Computed values

## monoclinic HfO2, complex formed by C incorporated on the O sublattice and a missing O atom (CO–VO), first O site 4-coordinate by Hf, mean 2.20 Å, second O site 3-coordinate by Hf, mean 2.08 Å, spin-only moments 0 μB (charge 0) and 1 μB (charge -1)
DD-r2SCAN results
remark: such values missed their lab check
relaxation energy (charge 0, from the geometry of charge -1): 1.12 eV
Huang Rhys factor (charge 0, from the geometry of charge -1): 36
effective phonon energy (charge 0, along the 0/-1 configuration coordinate): 25 meV
relaxation energy (charge -1, from the geometry of charge 0): 1.06 eV
Huang Rhys factor (charge -1, from the geometry of charge 0): 35
effective phonon energy (charge -1, along the 0/-1 configuration coordinate): 25 meV

## a-InGaO (In:Ga = 2:1), O atom (bonded to 1 In and 2 Ga; 2.51 Å from the defect) at an O vacancy (charge +2; the missing O was bonded to 3 In and 1 Ga; nearest metals In at 2.3 Å, Ga at 2.4 Å, In at 2.5 Å, In at 3.2 Å and Ga at 3.5 Å)
r²SCAN results
remark: not checked against measurements; a learned potential made the glass; without the cell's charged background, about 0.2 eV higher per unit of positive charge; with the core hole its sign may differ
initial-state O 1s binding-energy shift (relative to its element's mean in the defect-free film): 0.04 eV
initial-state O 1s binding-energy shift (relative to the same atom without the defect): 0.62 eV

## monoclinic ZrO2 (P21/c), Nb on Zr's site next to interstitial F, charge +1, spin 1/2, about C1 symmetry, nucleus: Zr with 7 O at 2.05 to 2.28 Å, 4.27 Å from the atom with the most spin
PBEsol on HSE06 geometries results
remark: a lower, rearranged state exists
quadrupole coupling eQVzz/h of ⁹¹Zr: -27.0 MHz
net spin on the atom (in its Voronoi cell): 0.007 electrons

## layered hexagonal AlN co-doped with 8.33 cat% Ca and 8.33 cat% Zr, held flat, Al40Ca4Zr4N48 SQS supercell, one configuration, coherent with wurtzite (0001) at +3% biaxial strain
r2SCAN+rVV10 results
effective coordination number of Al: 4.0
mean bond length of Al: 1.911 Å
effective coordination number of Ca: 4.8
mean bond length of Ca: 2.203 Å
effective coordination number of Zr: 4.6
mean bond length of Zr: 2.081 Å

## A-type La2O3, Cr incorporated on the La sublattice (CrLa), overall spin moment 1 μB when the defect charge is +4, 0 μB when it is +3
r²SCAN results
remark: one charge would lose its carrier to a band; the host also self-traps holes; such energies were too low in their lab check
vertical photoionization energy (hole release from charge +4): 0.45 eV

## ZnO, Rh incorporated on the Zn sublattice (RhZn), charge +2, spin 1/2, about Cs symmetry, nucleus: Zn with 4 O at 1.92 to 2.09 Å, 3.0 Å from the atom with the most spin, mean of 2 alike
HSE06 results
remark: the isotropic part lacks core polarization
principal ⁶⁷Zn hyperfine value (smallest in size): -1.77 MHz
principal ⁶⁷Zn hyperfine value (middle in size): -2.17 MHz
principal ⁶⁷Zn hyperfine value (largest in size): -2.20 MHz

## a rearranged form of α-cristobalite SiO2(101) with NH2, after adsorbing 3.7 HF per nm², 1.63 nm² cell
r2SCAN+rVV10 results
remark: the surface is metastable, as it has a lower form
mean Bader charge (added F bonded to 1 Si): -0.87 e
mean F-Si bond length (added F bonded to 1 Si): 1.616 Å

## one Pt adatom on the Au(111) surface biaxially compressed by 1.5%
transition-state theory on RPBE with r2SCAN+rVV10's prefactor results
remark: not checked against measurements; only a scale, as the barrier is under 3 kT
rate per path of hopping in the easiest direction (250 °C): 2.1e+11 s⁻¹
rate per path of hopping in the easiest direction (400 °C): 3.5e+11 s⁻¹

## Ge, complex formed by Ga on a lattice site and the O interstitial (Ga_Ge–O_i), at the measured lattice, charge -1, C1 but nearly Cs symmetry, local vibrational mode: the highest of 2, an asymmetric Ge-O-Ge stretch
r²SCAN results
isotope shift of the harmonic wavenumber (¹⁸O in place of ¹⁶O at the defect's O): -43.0 cm-1

## Mo(C6H6)2(NH3)* dissociation to Mo(C6H6)(NH3)* + C6H6* on β-Mo2N(001) (Mo/N termination)
optB88-vdW//rev-vdW-DF2 results
remark: this method puts whole depositions too far uphill; an adsorbate's ring lies on the surface, and has nearly left its metal; close to its periodic image, so may depend on the cell's size
reaction energy (each species adsorbed separately): -0.49 eV

## unfunctionalized GaN(10-10), ordered monolayer of the phosphonic acid C12H24F3O3P (R-PO(OH)2 → RPO3H* + H*, R = 12,12,12-trifluorododecyl, H* on a surface anion), 3.04 molecules/nm², 1 per cell
r2SCAN+rVV10 on rev-vdW-DF2 geometries results
remark: not checked against measurements; protons moved, so the layer isn't quite the equation's product
reaction energy per molecule (from the uncoated surface and the gas, negative if favourable): -6.49 eV

## clean α-Al2O3(0001), surface O atom (bonded to 3 Al, and to In of the adsorbate; 0.1 Å below the adsorbate-free surface's top heavy atom; one of 3 alike) beside intact adsorbed InCl3, adsorbate coverage of 0.73 per nm²
r2SCAN+rVV10 results
shortest bond length O-Al: 1.78 Å
longest bond length O-Al: 2.02 Å
bond length O-In (to the adsorbate): 2.18 Å

## the reaction SiBr4* → SiBr3* + Br* on Mo(111)
RPBE//rev-vdW-DF2 results
remark: it probably has a faster way to split; no saddle, as the path falls straight to the products; a reactant or product has no intact minimum; further bonds break past the saddle
energy of the proposed path's top relative to the gas-phase reactant: 0.09 eV

## β-Ga2O3 (C2/m), complex formed by Fe incorporated on the Ga sublattice and S incorporated on the O sublattice (FeGa–SO), charge 0, spin 5/2, on the O site with 3 Ga at a mean 1.91 Å and the Ga site with 6 O at a mean 2.00 Å, about C1 symmetry, nucleus: O with 2 Ga at 1.84 Å and 1 Fe at 1.94 Å, 1.94 Å from the atom with the most spin
HSE06 results
isotropic ¹⁷O hyperfine coupling a: -16.2 MHz
axial ¹⁷O hyperfine coupling b (A∥ = a + 2b): -1.70 MHz
quadrupole coupling eQVzz/h of ¹⁷O: 5.73 MHz
field-gradient asymmetry η: 0.23
net spin on the atom (in its Voronoi cell): 0.121 electrons
net s spin on the atom (in its PAW sphere): 0.009 electrons

## step CH2NH* → CH2* + NH* on the θ phase of CuAl2, (101) facet, Al/Cu-terminated
rev-vdW-DF2 results
remark: not checked against measurements
reaction energy (each species adsorbed separately): -0.33 eV

## Al(CH3)Cl* → AlCl* + CH3* over RhAl(110) terminated by Al and Rh, Al(CH3) precoverage 5.9 nm⁻², simulation cell of 1.01 nm² in the surface plane
rev-vdW-DF2 results
remark: this method missed its lab check on clean surfaces' barriers; the layer rearranges into a higher form than its reference, and a lower one may exist; a lower path, on which other bonds change too, may exist; only an estimate, as no saddle converged
activation barrier from the adsorbed reactant: 3.50 eV
reverse activation barrier from the separately adsorbed products: 2.25 eV
energy of the transition state less that on the clean surface, both relative to the gas: 3.37 eV

## AlN(0001) slab with F at three per four uppermost Al atoms, after 6.0 N per nm² were each swapped for 3 F, reaction N(surface) + 3 HF(g) → 3 F(surface) + NH3(g), lateral cell area of 1.00 nm²
HSE06//r2SCAN+rVV10 results
remark: not checked against measurements; a rebuilt layer, which a real surface needn't reach; the polar slab has an unscreened field
mean reaction energy (from zero up to this coverage): -3.88 eV
mean reaction energy (from 4.0 per nm² up to this coverage): -3.52 eV

## gaseous NbCl5(SMe2), name: pentachloro(dimethyl sulfide)niobium
binary-encounter-Bethe (BEB) theory on G0W0 levels//ωB97X-D3(BJ) results
remark: not checked against measurements
total electron-impact ionization cross section at 100 eV: 30.9 Å²
total electron-impact ionization cross section at 200 eV: 23.8 Å²
total electron-impact ionization cross section at 500 eV: 13.6 Å²
total electron-impact ionization cross section at 1000 eV: 8.14 Å²

## the gas-phase protolysis MoBr4 + (CH3)2NNH2 → Mo(CH3N(CH3)NH)Br3 + HBr
PBE0-D3(BJ)//ωB97X-D3(BJ) results
remark: the same calculation in ωB97M-V missed its lab check on transition metals' reaction enthalpies
reaction enthalpy at 298 K: -13.9 kJ/mol

## wet-etch step in which aqueous H3O⁺ cleaves the Si-Si bond of the Si cluster model Si(SiH3)3-SiH3 by acid hydrolysis, 3 additional explicit water molecules, 1 M etchant, direct pathway without an adduct, not the lowest path found
LC-ωPBE-D3(BJ)/SMD//B3LYP-D4 results
remark: this method missed its lab check; probably too high, as the hydronium must stay beside the bond
Gibbs energy barrier at 25 °C (largest rise from the reactants or any minimum reached first): 227.2 kJ/mol

## interstitial H in non-crystalline In-W oxide of metal ratio In:W = 14:1, averaged over sites
r²SCAN results
remark: a learned potential made the glass; probably too shallow; leaves out levels buried in the valence band, so may be too shallow
filled Kohn-Sham level of H relative to the conduction band minimum (charge -1): -1.07 eV

## one Pb atom on free-standing monolayer h-BN with a four-atom hole (one N and its three neighbours) whose 6 rim atoms are replaced by O
rev-vdW-DF2 on r2SCAN+rVV10 geometries results
remark: the same calculation in r2SCAN+rVV10 missed its lab check
binding energy (at its deepest site, against the free atom, positive if bound): 0.52 eV
energy relative to the free atom (at the transition state for passing through): 0.55 eV
energy relative to an adatom on the pristine sheet (at its deepest site): -0.03 eV
energy relative to an adatom on the pristine sheet (at the transition state for passing through): 1.04 eV

## gas-phase abstraction from SiH2I2 by GeH3 to form SiH2I and GeH3I
transition-state theory with Eckart tunneling on PW6B95-D3(BJ)//ωB97X-D3(BJ) results
log10 of the rate constant in cm³ molecule⁻¹ s⁻¹ (100 °C, high-pressure limit): -14.6
log10 of the rate constant in cm³ molecule⁻¹ s⁻¹ (200 °C, high-pressure limit): -14.2
log10 of the rate constant in cm³ molecule⁻¹ s⁻¹ (300 °C, high-pressure limit): -14.0
log10 of the rate constant in cm³ molecule⁻¹ s⁻¹ (400 °C, high-pressure limit): -13.8

## low-density amorphous structure of InGaZnO4 at 5.24 grams per cubic centimetre, O atom (bonded to 1 In, 1 Ga and 1 Zn; 2.84 Å from the defect) at an O vacancy with one H 2.5 Å away (charge -1; as H on metal; the missing O was bonded to 1 In and 2 Zn; the metals nearest to the vacant site are Zn at 1.2 Å, In at 1.9 Å, Zn at 2.8 Å, Ga at 3.1 Å and Ga at 3.4 Å)
r²SCAN results
remark: such values missed their lab check; a learned potential made the glass; metals trap two of the electrons, and in HSE06 such forms are almost never as stable as charge +1
quadrupole coupling C_Q of ¹⁷O: 4.92 MHz
field-gradient asymmetry η: 0.25

## near-interface As dangling bond back-bonded to one Al, one Ga and one In in Al2O3/As-terminated In0.5Ga0.5As(001), 1.0 Å into the In0.5Ga0.5As from interface 2, the lower As-terminated (001) face of In0.5Ga0.5As against Al2O3, total charge +1, reaction: As-H + H in a bond of the channel → bare As + H2
r²SCAN results
remark: one path at one site in one model; the bonds that change differ from those named; the climb out of an intermediate well exceeds this barrier; more than one step, with one saddle converged; not checked against measurements
reverse barrier: 0.73 eV

## orthorhombic TiSi (Pnma), vacancy-mediated Ca diffusion, replacing silicon, paired with a silicon vacancy, with b < c < a
RPBE on r2SCAN geometries results
remark: not checked against measurements; activation energies built on it missed their lab check
migration barrier (along [010]): 2.80 eV
upper bound on the migration barrier (within the (100) plane): 3.55 eV
upper bound on the migration barrier (in all three dimensions): 4.24 eV
top of the highest hop in which the guest moves (above the lowest guest-vacancy pair): 2.80 eV

## (110) face of bare copper, ordered monolayer of the amine C6H7N (R-NH2 → RNH2*, R = phenyl), 3.19 molecules/nm², 2 per cell
r2SCAN+rVV10 on rev-vdW-DF2 geometries results
remark: not checked against measurements; a thicker slab binds a little more weakly
reaction energy per molecule (from the uncoated surface and the gas, negative if favourable): -1.28 eV

## Sn(NMe2)4 adsorbed on bare rutile TiO2(110), coverage 0.87 per nm², intact
r2SCAN+rVV10 results
remark: not checked against measurements; depends on the slab's thickness; at best metastable, as a reacted form is lower in r2SCAN+rVV10
adsorption energy (negative if bound): -2.13 eV

## a-InZnO (In:Zn = 1:3), In atom (with a share of the trapped electrons; neighbours O at 2.16, 2.23, 2.25, 2.37 and 2.56 Å; nearest metal Zn at 2.91 Å; 3.02 Å from the defect) at interstitial H (charge -1; as a hydroxyl; nearest metals In at 2.4 Å, In at 2.5 Å, Zn at 2.6 Å, Zn at 2.8 Å and In at 3.0 Å)
r²SCAN results
remark: a learned potential made the glass; it may ionize in a larger cell; metals trap two of the electrons, and in HSE06 such forms are almost never as stable as charge +1
gain of s electrons in the atom's sphere (relative to the same atom without the defect): 0.09

## Si, complex formed by Ga on a lattice site and Te on a lattice site (GaSi–TeSi), charge 0, spin 1/2, about C3v symmetry, nucleus: Si with 4 Si at 2.35 to 2.36 Å, 5.77 Å from the atom with the most spin, mean of 6 alike
PBEsol on HSE06 geometries results
remark: the cell is far too small for this state; sensitive to the k-mesh; the isotropic part lacks core polarization
isotropic ²⁹Si hyperfine coupling a: -21.6 MHz
axial ²⁹Si hyperfine coupling b (A∥ = a + 2b): -0.25 MHz

## the aqueous cleavage of the Nb-O bond of NbO(OH)2-ONbO(OH)2 (a cluster model of Nb2O5) by H2O2 (keeping its O-O bond), 3 further explicit waters, etchant at 1 mol/L, a path on which the metal first binds the new group
r2SCAN-D4/SMD//B3LYP-D4 results
remark: this method missed its lab check; includes the metal's uptake of water; the metal may hold too few waters; forms with a further bridge, which can be much lower, were left out
Gibbs energy of the reactant complex relative to the separated reactants (25 °C): -26.4 kJ/mol
Gibbs energy of the second intermediate relative to the separated reactants (with the bond whole and a new group other than water on the metal, 25 °C): -30.0 kJ/mol
Gibbs energy of the third transition state relative to the separated reactants (H transfer, 25 °C): -32.3 kJ/mol

## 4H-SiC (P6_3mc), complex formed by Be incorporated on the Si sublattice and P incorporated on the C sublattice (BeSi–PC), ground-state structure at each charge state q
HSE06 results
remark: the spin is unsure; not checked against measurements
transition level above valence band (+1/0): 0.19 eV
pressure coefficient of the transition level's height above the valence band (+1/0): 8 meV/GPa
pressure coefficient of the transition level's depth below the conduction band (+1/0): -6 meV/GPa